Computed values

- Cu (copper) (space group #225), interstitial hydrogen atom paired with a substitutional phosphorus atom on the copper site, 108-atom host supercell, defects separated by 2.39 Å, no host atom adjacent to both, 5 copper atoms next to the hydrogen: RPBE on rescaled r2SCAN geometries (remark: not checked against measurements) pair binding energy (positive when binding is favorable) -0.196 eV